Relaxed structures from a DFT study of interstitial H near the interface of Al2O3 on 4H-SiC(0001)

They can include metastable forms and reference structures, such as a clean host or a free molecule. Learned potentials proposed many of the starting structures, and made any amorphous part.

A periodic cell (Al50C75H5O81Si75, net moment 1 μB), relaxed in r2SCAN:
286
Lattice="11.0974 0 0 -0.4268 11.0892 0 0.2194 0.2714 24.2736" pbc="T T T"
C 8.166 0.818 0.123
C 5.55 9.658 0.133
C 0.048 0.17 0.229
C 10.31 3.128 0.234
C 7.304 3.766 0.231
C 4.279 4.481 0.189
C 6.452 6.691 0.194
C 0.413 8.189 0.199
C 8.684 8.957 0.235
C 2.586 10.539 0.198
C 5.166 1.557 0.313
C 3.414 7.478 0.282
C 2.212 2.382 0.355
C 1.273 5.266 0.388
C 9.433 6.011 0.425
Si 6.458 0.292 0.789
Si 8.592 2.552 0.801
Si 5.598 3.303 0.849
Si 4.727 6.214 0.796
Si 6.854 8.432 0.762
Si 3.885 9.208 0.821
Si 0.856 9.897 0.777
Si 0.441 1.926 0.905
Si 7.704 5.482 0.883
Si 1.691 7.029 0.868
Si 8.933 10.719 0.895
Si 3.478 1.109 0.964
Si 2.631 4.095 0.996
Si 9.898 7.716 0.985
Si 10.683 4.782 1.06
C 6.448 0.32 2.712
C 8.583 2.547 2.729
C 4.728 6.246 2.721
C 6.886 8.471 2.691
C 3.863 9.224 2.719
C 0.891 9.966 2.704
C 3.454 1.091 2.808
C 0.477 1.842 2.782
C 5.586 3.297 2.754
C 2.602 4.058 2.845
C 7.711 5.503 2.778
C 1.731 6.996 2.773
C 9.859 7.736 2.836
C 9.007 10.699 2.758
C 10.698 4.774 2.888
Si 5.162 7.975 3.344
Si 1.741 0.586 3.396
Si 9.852 1.341 3.402
Si 6.872 2.053 3.364
Si 3.896 2.819 3.432
Si 8.975 4.267 3.431
Si 6.005 5.021 3.396
Si 3.032 5.79 3.419
Si 8.138 7.231 3.399
Si 2.164 8.724 3.379
Si 10.29 9.466 3.4
Si 7.285 10.186 3.375
Si 4.319 10.929 3.385
Si 0.897 3.551 3.466
Si 0.042 6.509 3.461
C 1.744 0.579 5.289
C 9.856 1.328 5.295
C 6.866 2.053 5.272
C 3.886 2.803 5.314
C 0.897 3.538 5.337
C 8.989 4.271 5.317
C 6.006 5.021 5.291
C 3.028 5.77 5.309
C 0.041 6.5 5.334
C 8.14 7.238 5.293
C 5.16 7.979 5.258
C 2.171 8.719 5.282
C 10.289 9.466 5.29
C 7.296 10.187 5.271
C 4.31 10.928 5.279
Si 6.442 0.328 5.908
Si 3.455 1.071 5.917
Si 0.468 1.808 5.935
Si 8.563 2.548 5.929
Si 5.598 3.294 5.921
Si 2.607 4.039 5.941
Si 10.703 4.769 5.947
Si 7.713 5.513 5.928
Si 4.737 6.258 5.922
Si 1.749 6.995 5.94
Si 9.851 7.738 5.925
Si 6.861 8.467 5.915
Si 3.881 9.206 5.912
Si 0.897 9.946 5.925
Si 9.001 10.689 5.916
C 6.434 0.321 7.795
C 3.455 1.069 7.801
C 0.472 1.801 7.817
C 8.562 2.544 7.816
C 5.602 3.295 7.807
C 2.607 4.029 7.823
C 10.706 4.762 7.826
C 7.725 5.515 7.808
C 4.738 6.253 7.811
C 1.748 6.98 7.825
C 9.852 7.735 7.802
C 6.859 8.464 7.803
C 3.877 9.202 7.81
C 0.899 9.933 7.809
C 8.997 10.685 7.801
Si 8.129 0.813 8.442
Si 5.166 1.564 8.426
Si 2.184 2.3 8.446
Si 10.275 3.027 8.44
Si 4.319 4.524 8.442
Si 9.429 6.014 8.449
Si 8.565 8.958 8.442
Si 10.714 11.158 8.439
Si 7.304 3.803 8.459
Si 1.318 5.251 8.46
Si 6.448 6.737 8.458
Si 3.455 7.478 8.456
Si 0.462 8.207 8.452
Si 5.584 9.688 8.46
Si 2.6 10.439 8.452
C 8.108 0.802 10.339
C 5.167 1.573 10.299
C 10.262 3.008 10.319
C 4.32 4.512 10.336
C 9.446 6.024 10.32
C 6.453 6.729 10.341
C 0.47 8.192 10.345
C 8.561 8.96 10.32
C 10.718 11.139 10.324
C 2.19 2.301 10.355
C 7.315 3.819 10.373
C 1.316 5.227 10.364
C 3.444 7.469 10.354
C 5.573 9.677 10.367
C 2.6 10.447 10.359
Si 0.466 1.785 10.909
Si 8.547 2.523 10.906
Si 5.615 3.289 10.923
Si 2.615 4.024 10.946
Si 8.988 10.675 10.916
Si 6.392 0.314 10.989
Si 3.478 1.087 10.963
Si 10.676 4.748 10.952
Si 7.772 5.566 11.038
Si 4.752 6.245 10.951
Si 1.737 6.944 10.962
Si 9.846 7.745 10.968
Si 6.862 8.445 11.006
Si 3.866 9.189 10.967
Si 0.899 9.906 10.967
H 0.5 1.737 12.384
H 4.721 6.217 12.442
O 10.56 4.674 12.536
O 6.162 0.358 12.622
O 3.619 1.174 12.645
O 8.435 2.452 12.564
O 5.609 3.205 12.593
O 2.767 4.021 12.623
O 1.806 6.892 12.618
O 9.738 7.911 12.62
O 6.899 8.314 12.605
O 3.745 9.281 12.623
O 0.897 9.711 12.613
O 9.069 10.743 12.552
O 7.97 5.735 12.664
Al 4.222 10.857 13.498
Al 4.03 2.915 13.557
Al 8.082 7.425 13.576
Al 9.363 4.092 13.688
Al 2.011 8.469 13.681
Al 10.129 9.426 13.716
Al 9.562 1.042 13.77
Al 6.894 2.365 13.758
Al 2.536 5.398 13.939
O 10.331 2.608 14.155
O 10.443 11.097 14.46
O 7.953 1.035 14.6
O 7.735 3.768 14.58
O 8.68 8.876 14.639
O 5.136 1.971 14.654
O 3.925 4.378 14.713
O 2.837 7.054 14.714
O 2.729 10.121 14.656
O 0.482 8.782 14.781
O 2.009 1.603 14.923
Al 1.067 10.976 14.899
O 1.256 4.513 14.951
Al 0.709 2.758 15.089
O 9.748 5.221 15.072
O 7.598 6.798 15.244
O 5.094 10.59 15.21
Al 7.905 5.12 15.74
Al 6.709 11.2 15.798
Al 0.136 5.478 15.962
Al 3.835 9.581 16.112
Al 4.754 1.274 16.249
Al 8.114 8.349 16.262
Al 4.437 4.314 16.396
Al 2.901 7.129 16.481
O 0.991 6.868 16.611
O 4.594 7.987 16.609
Al 0.363 8.58 16.606
O 10.969 2.341 16.664
O 6.215 4.32 16.727
O 0.601 10.595 16.659
O 6.402 1.36 16.923
O 2.341 8.841 16.94
O 7.409 10.023 16.866
O 4.01 2.689 17.1
O 3.252 5.458 17.22
O 9.71 8.457 17.16
O 3.523 11.025 17.232
O 8.801 5.011 17.343
Al 0.236 0.878 17.551
O 0.312 4.665 17.582
Al 6.878 2.931 17.687
O 7.198 7.432 17.728
Al 10.017 3.538 17.767
Al 1.876 10.357 17.98
O 8.547 2.542 18.062
Al 5.413 7.741 18.23
Al 1.866 5.059 18.342
O 1.828 1.008 18.424
Al 8.505 6.412 18.401
O 9.671 11.193 18.54
Al 3.239 2.075 18.563
Al 7.124 10.31 18.635
O 0.636 8.959 18.661
O 5.534 9.549 18.764
Al 9.897 8.983 19.009
O 3.718 7.716 19.091
O 2.336 3.497 19.176
O 10.601 2.65 19.297
O 6.204 3.415 19.345
Al 9.187 1.414 19.419
O 9.737 7.183 19.404
O 4.569 1.232 19.52
Al 2.015 8.051 19.469
Al 4.308 10.537 19.497
O 7.359 0.799 19.572
O 1.606 6.273 19.603
O 5.545 6.377 19.597
O 8.141 9.279 19.569
O 2.619 10.002 19.651
O 8.169 5.395 19.835
Al 6.506 5.024 20.029
Al 0.978 2.875 20.181
Al 5.993 2.024 20.44
Al 4.196 7.007 20.709
Al 9.383 6.299 20.947
O 10.143 9.535 20.883
O 1.563 1.432 21.105
O 9.683 0.99 21.169
O 0.705 4.247 21.221
O 2.579 7.946 21.305
Al 8.442 9.172 21.347
O 4.446 10.245 21.29
Al 1.534 5.962 21.436
O 3.432 5.525 21.529
Al -0.217 11.171 21.516
O 4.508 2.66 21.618
Al 2.689 9.755 21.561
O 10.997 6.938 21.705
O 8.127 7.405 21.698
O 7.291 2.329 21.79
O 6.42 5.068 21.857
O 5.391 7.864 21.892
O 1.03 9.922 22.014
O 7.206 10.341 21.951
Al 3.063 1.63 22.108
O 9.27 4.736 22.077
Al 8.328 0.904 22.354
Al 5.653 9.617 22.421
Al 7.696 3.955 22.549
Al 6.676 6.792 22.506
Al -0.051 8.567 22.509
Al 4.034 4.205 22.575
Al 10.879 4.26 22.743
O 2.932 11.166 22.996
O 9.338 9.212 23.106
O 11.131 0.688 23.191
O 2.62 2.956 23.176
O 1.211 5.366 23.232
H 5.364 1.834 23.494
H 3.583 7.707 23.462
H 9.709 6.326 23.612

A periodic cell (Al50C75H5O81Si75, net moment 1 μB), relaxed in r2SCAN:
286
Lattice="11.0974 0 0 -0.4268 11.0892 0 0.2194 0.2714 24.2736" pbc="T T T"
C 8.168 0.755 0.114
C 5.578 9.583 0.128
C 10.307 3.023 0.236
C 7.304 3.701 0.217
C 4.273 4.388 0.182
C 6.472 6.608 0.212
C 0.454 8.135 0.225
C 8.695 8.863 0.225
C 2.577 10.416 0.168
C 0.05 0.044 0.286
C 5.168 1.468 0.295
C 2.204 2.287 0.367
C 1.281 5.162 0.391
C 9.453 5.925 0.43
C 3.462 7.385 0.534
Si 6.477 0.217 0.784
Si 8.59 2.472 0.797
Si 5.601 3.216 0.838
Si 4.766 6.103 0.812
Si 6.888 8.355 0.75
Si 3.916 9.157 0.825
Si 0.877 9.849 0.845
Si 8.993 10.636 0.837
Si 3.481 1.009 0.934
Si 0.45 1.79 0.887
Si 7.721 5.403 0.897
Si 1.7 6.935 0.888
Si 2.634 3.994 1.011
Si 9.909 7.643 0.988
Si 10.69 4.681 1.06
C 6.464 0.247 2.71
C 8.592 2.474 2.73
C 5.6 3.216 2.749
C 4.752 6.158 2.746
C 6.905 8.396 2.688
C 3.884 9.159 2.738
C 0.917 9.88 2.749
C 9.019 10.621 2.742
C 3.467 1.002 2.792
C 0.488 1.758 2.78
C 7.729 5.425 2.788
C 1.741 6.91 2.796
C 9.877 7.66 2.839
C 2.616 3.974 2.854
C 10.711 4.691 2.89
Si 5.185 7.903 3.344
Si 1.755 0.51 3.405
Si 9.865 1.256 3.391
Si 6.887 1.976 3.363
Si 3.911 2.733 3.426
Si 8.991 4.188 3.437
Si 6.027 4.936 3.407
Si 3.049 5.706 3.43
Si 8.153 7.16 3.401
Si 2.186 8.646 3.397
Si 10.299 9.398 3.404
Si 7.313 10.116 3.365
Si 4.339 10.862 3.392
Si 0.907 3.464 3.466
Si 0.05 6.428 3.47
C 1.761 0.515 5.299
C 9.87 1.261 5.293
C 6.882 1.986 5.276
C 3.902 2.732 5.313
C 0.912 3.47 5.34
C 9.006 4.205 5.323
C 6.025 4.95 5.301
C 3.046 5.7 5.318
C 0.055 6.432 5.344
C 8.156 7.173 5.297
C 5.178 7.912 5.263
C 2.19 8.649 5.296
C 10.302 9.401 5.297
C 7.311 10.122 5.272
C 4.326 10.865 5.287
Si 6.46 0.262 5.912
Si 3.471 1.006 5.925
Si 0.481 1.743 5.938
Si 8.58 2.481 5.93
Si 5.614 3.225 5.925
Si 2.623 3.969 5.942
Si 7.731 5.448 5.931
Si 4.755 6.192 5.927
Si 1.766 6.928 5.947
Si 9.866 7.675 5.93
Si 6.878 8.405 5.919
Si 3.9 9.141 5.919
Si 0.912 9.88 5.929
Si 9.013 10.626 5.918
Si 10.719 4.702 5.952
C 6.45 0.264 7.804
C 3.471 1.014 7.811
C 0.486 1.747 7.823
C 8.578 2.488 7.821
C 5.617 3.238 7.812
C 2.624 3.972 7.826
C 10.723 4.707 7.833
C 7.742 5.461 7.811
C 4.756 6.199 7.819
C 1.767 6.925 7.832
C 9.869 7.682 7.808
C 6.876 8.409 7.812
C 3.894 9.147 7.819
C 0.915 9.877 7.817
C 9.011 10.631 7.806
Si 8.144 0.76 8.448
Si 5.183 1.51 8.435
Si 10.29 2.973 8.447
Si 4.335 4.469 8.444
Si 9.446 5.962 8.45
Si 8.582 8.907 8.447
Si 10.728 11.105 8.44
Si 2.199 2.247 8.453
Si 7.32 3.751 8.458
Si 1.339 5.198 8.462
Si 6.467 6.683 8.464
Si 3.472 7.425 8.464
Si 0.48 8.152 8.457
Si 5.599 9.633 8.468
Si 2.617 10.386 8.46
C 8.119 0.76 10.35
C 5.183 1.529 10.311
C 10.277 2.967 10.333
C 4.335 4.468 10.339
C 9.466 5.985 10.32
C 8.579 8.92 10.329
C 10.732 11.096 10.324
C 2.205 2.26 10.364
C 7.33 3.779 10.37
C 1.339 5.188 10.365
C 6.475 6.681 10.355
C 3.463 7.425 10.367
C 0.491 8.145 10.354
C 5.585 9.627 10.38
C 2.615 10.405 10.372
Si 0.482 1.741 10.914
Si 8.555 2.485 10.91
Si 5.632 3.25 10.924
Si 10.703 4.714 10.947
Si 9.003 10.641 10.923
Si 6.403 0.265 11.002
Si 3.494 1.052 10.977
Si 2.631 3.985 10.954
Si 7.8 5.52 11.042
Si 4.771 6.197 10.957
Si 1.759 6.901 10.977
Si 9.866 7.706 10.973
Si 6.881 8.402 11.01
Si 3.876 9.146 10.985
Si 0.91 9.865 10.963
H 0.519 1.687 12.388
H 4.738 6.169 12.449
O 10.613 4.691 12.531
O 6.158 0.286 12.628
O 8.42 2.446 12.568
O 5.627 3.206 12.596
O 2.779 4.015 12.633
O 1.848 6.863 12.645
O 9.764 7.895 12.628
O 6.925 8.268 12.61
O 3.723 9.249 12.648
O 0.885 9.674 12.612
O 9.093 10.744 12.559
O 3.634 1.159 12.658
O 8.039 5.677 12.677
Al 4.222 10.839 13.504
Al 4.038 2.947 13.567
Al 8.142 7.436 13.573
Al 9.359 4.176 13.657
Al 2.025 8.504 13.697
Al 10.187 9.463 13.7
Al 9.574 1.08 13.756
Al 6.92 2.424 13.788
Al 2.55 5.462 13.926
O 10.33 2.665 14.107
O 10.487 11.152 14.44
O 7.966 1.066 14.608
O 7.759 3.814 14.616
O 8.73 8.919 14.626
O 5.163 2.022 14.655
O 3.949 4.458 14.708
O 2.725 10.181 14.666
O 2.844 7.124 14.76
O 0.493 8.808 14.811
O 2.029 1.706 14.923
Al 1.093 11.081 14.94
Al 0.7 2.841 15.047
O 1.269 4.594 14.95
O 9.771 5.293 15.045
O 7.615 6.853 15.239
O 5.101 10.599 15.231
Al 7.945 5.185 15.758
Al 6.703 11.251 15.807
Al 0.147 5.548 15.968
Al 4.758 1.366 16.245
Al 8.142 8.418 16.225
Al 3.808 9.665 16.16
Al 4.454 4.432 16.394
Al 2.852 7.208 16.525
O 10.909 2.409 16.595
Al 0.379 8.677 16.634
O 0.973 6.941 16.679
O 0.6 10.694 16.685
O 6.238 4.432 16.755
O 4.544 8.032 16.778
O 6.409 1.436 16.915
O 7.407 10.063 16.874
O 2.331 8.93 16.974
O 4.037 2.806 17.071
O 9.697 8.472 17.194
O 3.491 11.149 17.202
O 8.919 5.159 17.334
O 3.255 5.556 17.268
Al 0.208 0.995 17.553
O 0.363 4.691 17.575
Al 6.831 3.008 17.718
Al 10.022 3.613 17.72
O 7.277 7.5 17.707
O 8.515 2.691 18.082
Al 1.884 10.46 18.069
Al 5.596 7.829 18.206
O 1.798 1.186 18.388
Al 1.882 5.105 18.372
Al 8.695 6.611 18.364
Al 3.281 2.156 18.519
O 9.626 11.235 18.518
O 0.593 9.124 18.649
Al 7.131 10.344 18.658
O 5.512 9.583 18.766
Al 9.866 9.234 19.009
O 10.633 2.618 19.173
O 2.389 3.564 19.196
O 4.691 1.387 19.385
Al 9.127 1.506 19.387
O 6.196 3.568 19.377
O 7.398 0.83 19.53
O 5.345 6.543 19.523
O 9.89 7.333 19.488
Al 4.365 10.693 19.516
O 8.121 9.274 19.597
O 1.505 6.223 19.712
O 2.646 10.457 19.716
O 8.143 5.623 19.756
Al 1.434 8.027 19.791
O 3.229 8.113 19.934
Al 6.474 5.232 19.952
Al 1.012 2.798 20.061
Al 5.886 2.185 20.482
O 10.113 9.86 20.841
Al 9.408 6.3 20.947
O 1.474 1.376 21.042
Al 4.211 7.089 20.976
O 9.596 1.277 21.207
O 0.662 4.064 21.224
O 1.205 8.937 21.348
O 4.591 10.367 21.271
Al 8.521 9.195 21.396
Al 2.879 9.563 21.389
Al 11.103 0.327 21.494
Al 1.486 5.671 21.479
O 4.397 2.596 21.594
O 3.38 5.481 21.562
O 8.251 7.412 21.739
O 7.167 2.357 21.805
O 6.452 5.155 21.785
O 11.008 6.749 21.782
O 5.668 7.915 21.82
O 9.233 4.668 22.012
O 7.294 10.373 21.973
Al 2.949 1.464 22.093
O 3.274 8.037 22.318
Al 8.241 0.966 22.367
Al 5.729 9.638 22.402
Al 7.639 3.971 22.524
Al 6.809 6.806 22.539
Al 3.926 4.098 22.599
Al 0.053 8.396 22.593
Al 10.805 4.118 22.737
O 2.728 10.94 22.892
O 0.375 0.371 23.139
O 9.443 9.118 23.082
O 2.598 2.818 23.175
O 1.212 5.178 23.246
H 3.501 7.887 23.273
H 5.369 1.744 23.475
H 9.72 6.232 23.616

A periodic cell (Al50C75H5O81Si75, charge +1), relaxed in r2SCAN:
286
Lattice="11.0974 0 0 -0.4268 11.0892 0 0.2194 0.2714 24.2736" pbc="T T T"
C 8.166 0.757 0.114
C 5.579 9.587 0.129
C 10.303 3.023 0.227
C 7.303 3.705 0.214
C 4.272 4.391 0.18
C 6.475 6.616 0.215
C 0.449 8.139 0.219
C 8.699 8.865 0.222
C 2.572 10.421 0.162
C 0.048 0.035 0.275
C 5.165 1.472 0.293
C 2.201 2.288 0.355
C 1.28 5.158 0.381
C 9.453 5.928 0.426
C 3.463 7.389 0.601
Si 6.475 0.225 0.786
Si 8.587 2.476 0.797
Si 5.604 3.217 0.838
Si 4.775 6.096 0.804
Si 6.884 8.362 0.759
Si 3.917 9.177 0.823
Si 0.876 9.848 0.849
Si 8.985 10.645 0.846
Si 3.479 1.015 0.933
Si 0.448 1.796 0.877
Si 7.723 5.403 0.898
Si 1.684 6.939 0.875
Si 2.637 3.995 1.007
Si 9.907 7.644 0.99
Si 10.686 4.68 1.056
C 6.463 0.25 2.709
C 8.591 2.476 2.727
C 5.599 3.218 2.746
C 6.904 8.399 2.69
C 3.882 9.153 2.747
C 0.916 9.881 2.748
C 9.017 10.622 2.742
C 3.464 1.006 2.79
C 0.485 1.756 2.77
C 2.614 3.976 2.848
C 7.729 5.427 2.787
C 4.747 6.167 2.76
C 1.746 6.913 2.801
C 9.876 7.661 2.838
C 10.708 4.691 2.885
Si 1.753 0.513 3.405
Si 9.862 1.259 3.391
Si 6.887 1.979 3.365
Si 3.91 2.736 3.427
Si 8.989 4.187 3.437
Si 6.033 4.932 3.406
Si 3.046 5.704 3.435
Si 8.153 7.162 3.403
Si 5.189 7.909 3.353
Si 2.181 8.652 3.401
Si 10.297 9.4 3.406
Si 7.311 10.12 3.37
Si 4.34 10.874 3.391
Si 0.904 3.463 3.463
Si 0.04 6.425 3.467
C 1.759 0.516 5.296
C 9.869 1.262 5.291
C 6.88 1.987 5.274
C 3.901 2.733 5.31
C 0.91 3.469 5.335
C 9.004 4.206 5.321
C 6.022 4.953 5.3
C 3.044 5.7 5.32
C 0.056 6.432 5.34
C 8.156 7.174 5.296
C 5.178 7.913 5.266
C 2.189 8.649 5.297
C 10.301 9.403 5.295
C 7.31 10.123 5.272
C 4.324 10.864 5.284
Si 6.461 0.264 5.914
Si 3.467 1.007 5.925
Si 0.479 1.744 5.939
Si 8.579 2.482 5.932
Si 5.611 3.225 5.927
Si 2.62 3.967 5.944
Si 7.732 5.45 5.932
Si 4.755 6.193 5.93
Si 9.864 7.679 5.93
Si 6.881 8.407 5.922
Si 3.899 9.143 5.922
Si 0.909 9.883 5.931
Si 9.013 10.628 5.919
Si 10.718 4.7 5.952
Si 1.764 6.929 5.95
C 6.448 0.264 7.802
C 3.471 1.014 7.809
C 0.486 1.747 7.821
C 8.577 2.488 7.819
C 5.616 3.238 7.811
C 2.623 3.973 7.825
C 10.723 4.707 7.831
C 7.741 5.461 7.81
C 4.755 6.199 7.819
C 1.766 6.925 7.831
C 9.87 7.682 7.805
C 6.876 8.409 7.811
C 3.893 9.147 7.818
C 0.915 9.877 7.815
C 9.011 10.632 7.804
Si 5.182 1.511 8.437
Si 10.289 2.974 8.449
Si 4.334 4.47 8.446
Si 8.582 8.909 8.449
Si 10.727 11.106 8.442
Si 8.143 0.761 8.45
Si 2.198 2.247 8.454
Si 7.319 3.751 8.461
Si 1.338 5.198 8.464
Si 9.446 5.963 8.451
Si 6.466 6.683 8.466
Si 3.471 7.426 8.466
Si 0.479 8.153 8.459
Si 5.599 9.633 8.47
Si 2.616 10.387 8.462
C 8.119 0.76 10.348
C 5.184 1.529 10.31
C 10.277 2.967 10.332
C 4.335 4.468 10.338
C 9.465 5.985 10.319
C 8.579 8.921 10.326
C 10.733 11.097 10.323
C 2.205 2.26 10.362
C 7.33 3.779 10.37
C 1.339 5.188 10.364
C 6.475 6.681 10.353
C 3.463 7.424 10.366
C 0.491 8.145 10.353
C 5.585 9.627 10.377
C 2.616 10.405 10.371
Si 0.483 1.741 10.916
Si 8.555 2.486 10.912
Si 5.632 3.25 10.925
Si 10.702 4.713 10.948
Si 9.004 10.641 10.925
Si 6.403 0.264 11.004
Si 3.494 1.051 10.979
Si 2.631 3.985 10.956
Si 7.8 5.521 11.044
Si 4.771 6.197 10.959
Si 1.759 6.9 10.979
Si 9.867 7.705 10.975
Si 6.881 8.402 11.011
Si 3.877 9.145 10.987
Si 0.911 9.864 10.965
H 0.521 1.688 12.39
H 4.739 6.17 12.449
O 10.611 4.692 12.531
O 6.157 0.282 12.628
O 8.421 2.446 12.569
O 5.627 3.205 12.595
O 2.779 4.013 12.633
O 1.848 6.862 12.644
O 9.764 7.896 12.627
O 6.925 8.271 12.609
O 3.722 9.248 12.648
O 0.887 9.674 12.611
O 9.095 10.745 12.559
O 3.634 1.157 12.659
O 8.036 5.682 12.676
Al 4.222 10.838 13.507
Al 4.039 2.947 13.57
Al 8.141 7.439 13.576
Al 9.363 4.172 13.662
Al 2.026 8.502 13.698
Al 10.188 9.463 13.703
Al 9.576 1.079 13.761
Al 6.92 2.425 13.79
Al 2.55 5.461 13.927
O 10.334 2.663 14.109
O 10.489 11.151 14.442
O 7.966 1.067 14.609
O 7.761 3.815 14.615
O 8.729 8.922 14.626
O 5.166 2.022 14.655
O 3.949 4.458 14.706
O 2.726 10.178 14.67
O 2.846 7.124 14.759
O 0.494 8.807 14.811
O 2.033 1.705 14.926
Al 1.095 11.081 14.941
Al 0.704 2.839 15.049
O 1.27 4.592 14.951
O 9.771 5.293 15.048
O 7.616 6.856 15.243
O 5.098 10.604 15.237
Al 7.944 5.187 15.756
Al 6.704 11.252 15.808
Al 0.149 5.547 15.966
Al 4.76 1.361 16.244
Al 8.145 8.42 16.226
Al 3.806 9.664 16.164
Al 4.455 4.431 16.391
Al 2.853 7.205 16.523
O 10.912 2.407 16.599
Al 0.381 8.675 16.631
O 0.974 6.939 16.681
O 0.604 10.694 16.689
O 6.238 4.435 16.752
O 4.544 8.033 16.783
O 6.41 1.433 16.92
O 7.406 10.066 16.88
O 2.331 8.927 16.983
O 4.039 2.804 17.068
O 9.701 8.481 17.194
O 3.492 11.147 17.213
O 8.912 5.15 17.336
O 3.258 5.556 17.268
Al 0.208 0.99 17.552
O 0.361 4.692 17.576
Al 6.835 3.011 17.706
Al 10.021 3.611 17.718
O 7.281 7.5 17.713
O 8.516 2.681 18.078
Al 1.882 10.46 18.071
Al 5.601 7.83 18.204
O 1.793 1.19 18.401
Al 1.883 5.104 18.366
Al 8.69 6.599 18.363
Al 3.282 2.157 18.514
O 9.632 11.236 18.532
O 0.593 9.124 18.657
Al 7.126 10.352 18.659
O 5.512 9.582 18.775
Al 9.864 9.226 19.001
O 10.627 2.627 19.183
O 2.392 3.566 19.198
O 4.685 1.385 19.389
Al 9.13 1.512 19.388
O 6.202 3.563 19.372
O 7.388 0.84 19.547
O 5.344 6.544 19.531
O 9.882 7.329 19.483
Al 4.357 10.694 19.508
O 8.122 9.288 19.599
O 1.514 6.228 19.71
O 2.641 10.452 19.72
O 8.138 5.618 19.761
Al 1.435 8.029 19.794
Al 6.47 5.225 19.947
O 3.232 8.12 19.98
Al 1.016 2.792 20.055
Al 5.916 2.164 20.462
Al 9.406 6.3 20.94
O 10.122 9.832 20.862
Al 4.221 7.074 20.985
O 1.475 1.375 21.058
O 9.603 1.266 21.209
O 0.668 4.062 21.224
O 4.586 10.369 21.275
O 1.218 8.932 21.358
Al 8.513 9.194 21.389
Al 2.888 9.55 21.386
Al 11.109 0.316 21.481
Al 1.486 5.671 21.47
O 4.415 2.592 21.595
O 3.382 5.479 21.567
O 8.248 7.413 21.736
O 7.177 2.357 21.808
O 6.444 5.155 21.787
O 11.005 6.75 21.78
O 5.66 7.916 21.837
O 9.229 4.67 22.013
O 7.295 10.373 21.979
Al 2.973 1.465 22.079
Al 8.247 0.966 22.364
O 3.269 8.024 22.358
Al 5.73 9.644 22.399
Al 7.638 3.97 22.518
Al 6.81 6.804 22.535
Al 3.939 4.092 22.587
Al 0.039 8.408 22.576
Al 10.8 4.119 22.726
O 2.728 10.944 22.903
O 0.344 0.303 23.138
O 9.423 9.105 23.095
O 2.605 2.815 23.17
O 1.208 5.182 23.246
H 3.552 7.897 23.292
H 5.369 1.748 23.472
H 9.72 6.237 23.612
